Simulation summary

formula, symmetry, functional, result
GeHf2Te3, P-3m1, HSE, volume 26 Å³ per atom
TiNb2Al9, Fmmm, GGA-PBEsol, bulk modulus 126 GPa